DFT results

Zr2CoNi [P21/m], (100) surface, 9.8 Å film by vdW-DF3-opt1 → density of states within about 0.2 eV of the Fermi energy 0.924 states/eV per atom
PtAg₂Cu₃ [Pmmm, orthorhombic], (110) facet, 6.6 Å thick by HSE06 (remark: doubtful: it includes the strain energy of another functional's geometry) → surface energy per unit area 1.03 J/m²
chalcopyrite ZnSnAs₂, Sc_Sn center, 1 in every 10 substituted by HSE06 (remark: doubtful) → substitutional energy -0.64 eV
Ca₂IrRhAl [Imm2, orthorhombic] by r²SCAN → density of states within about 0.4 eV of the Fermi energy 0.433 states/eV per atom, G_Hill 39.93 GPa, Hill Young's modulus E_H 104.5 GPa, isotropic Poisson ratio (VRH) 0.308, polycrystalline longitudinal elastic wave velocity v_l 4.689 km s⁻¹, aggregate shear-wave velocity V_S 2.469 km s⁻¹
La2Pd3InSn4 [P-4m2], neutral Sn vacancy (site 2 of 3), 30-atom cell by r²SCAN → average outward displacement of the defect's nearest neighbors -0.021 Å, maximum host-atom displacement 0.084 Å
La₄In₂O [I4/mmm, tetragonal], (100) facet, 7.3 Å thick by HSE03 → density of states within about 0.2 eV of the Fermi energy 1.128 states/eV per atom
CaAl₂Si₂ [P6₃/mmc, hexagonal], Pb_Si center, 1 in every 12 substituted by r²SCAN → substitutional energy 0.75 eV
Pb₄S₂TeSe, freestanding sheet by LDA (remark: doubtful: it includes the strain energy of another functional's geometry) → mixing energy relative to isostructural Pb₂SSe and Pb₂STe sheets 1.555 meV/atom